Simulation summary

individual Ir adatom on Al(111) at +3% (tensile) in-plane biaxial strain by PBEsol (remark: not checked against measurements; the adatom is metastable, as it's lower once it enters or rearranges the surface; it's partly embedded in the top layer) → hopping diffusion barrier E_hop along the lowest-barrier direction 0.728 eV, surface exchange barrier 0.001 eV
5-atom indium cluster supported on clean CoSi2(111) with Si-Co-Si trilayer termination, lowest-lying isomer found, unreacted with the support by RPBE (remark: the same calculation in r2SCAN+rVV10 missed its lab check; a much lower form may have been missed; a larger cell may hold a lower, longer shape; a cluster changed between flat and heaped in this method; the flat form may be barely stable, or a saddle; the heaped form may be barely stable, or a saddle; the flat form isn't level) → cluster binding energy per atom vs. separated adatoms on the surface (positive = bound) -0.29 eV, energy cost of splitting off one atom as an isolated adatom -1.07 eV, cohesive energy per atom of the adsorbed cluster, including its bonding to the surface, vs. free atoms (positive = bound) 2.37 eV, fragmentation energy, N → 3 + 2 atoms, both fragments adsorbed -1.14 eV
a-InZnO (In:Zn = 1:2), O atom (bonded to 1 In and 3 Zn; 3.35 Å from the defect) at an O vacancy (charge 0; the missing O was bonded to 2 In and 2 Zn; nearest metals In at 1.8 Å, Zn at 1.8 Å, Zn at 2.5 Å, In at 2.7 Å and Zn at 3.1 Å) by r²SCAN (remark: not checked against measurements; a learned potential made the glass; with the core hole its sign may differ) → initial-state O 1s core-level binding energy shift relative to the O average in the defect-free film 0.11 eV, initial-state chemical shift of the O 1s XPS binding energy from the same atom's defect-free value 0.05 eV
amorphous InGaZnO_x (In/Ga/Zn molar ratio 2/3/1), O atom (bonded to 3 Ga; 2.52 Å from the defect) at interstitial H (charge -1; as H on metal; nearest metals In at 1.8 Å, Ga at 1.9 Å, In at 2.5 Å, Zn at 2.6 Å and In at 3.2 Å) by LAK on r2SCAN geometries (remark: such values missed their lab check; a learned potential made the glass; usually not the lowest form at this charge) → NQCC C_Q for ¹⁷O 4.29 MHz